Calculated properties

We ran transition-state theory with Eckart tunneling on ωB97M-V//ωB97X-D3(BJ) on the gas-phase conversion of Ga(CH3)3 to Ga(CH3)2I via protonolysis by HI with release of CH4 (remark: this method missed its lab check on rates) and found that its decadic logarithm of the reaction rate constant in cm³ per molecule per second at 100 °C in the high-pressure limit is -16.6, its decadic logarithm of the reaction rate constant in cm³ per molecule per second at 200 °C in the high-pressure limit is -15.9, its decadic logarithm of the reaction rate constant in cm³ per molecule per second at 300 °C in the high-pressure limit is -15.3 and its decadic logarithm of the reaction rate constant in cm³ per molecule per second at 400 °C in the high-pressure limit is -14.9.